First-principles data

Calculations on a (1 0 0)-oriented surface of dimanganese arsenide [P4/nmm] (thickness t = 3.6 Å) with DFT (PBEsol) yield a computed band gap of 0.00 eV.

With DFT (PBEsol), we obtain for the neutral point defect v_{As} in CuAu-I Al0.5In0.5As (biaxially strained by +2.4% in the (001) plane (ordered-cell indices), supercell of 32 atoms) a mean outward shift of the defect site's first shell of neighbours of -0.145 Å and a largest shift of a host atom of 0.554 Å.

With PBE+D3(BJ), we obtain for a freestanding sheet of Bi2Sb4Se3Te6 [C2/m] (thickness of 2 layers) a cleavage energy of 0.44 J/m2.

Calculations on the neutral point defect v_{Si} in zinc metasilicate [C2/m] (supercell size: 30 atoms) with DFT (PBE) (remark: doubtful) yield a net spin moment of the cell of 4 μB.

Calculations on a (1 1 0)-oriented surface of rock-salt aluminum nitride (thickness t = 21.5 Å) with DFT-LDA (remark: doubtful: it includes the strain energy of another functional's geometry) yield a surface energy of 3.83 J/m2.

As measured, TiO2 (rutile, P42/mnm) has a mean surface energy of 2.2 J/m² (anhydrous surface). Calculations on a (10-11)-oriented surface of titania [P3_121] (thickness t = 3.9 Å) with r2SCAN+rVV10 yield a surface energy of 0.65 J/m2.

Calculations on MnCoSi [Pnma] with DFT-LDA yield a formation energy of -0.44 eV/atom.

Calculations on a (1 1 0)-oriented surface of NiPtCoMn [Pmm2] (thickness t = 4.3 Å) with DFT (PBEsol) yield a net magnetic moment of 1.66 μB/atom.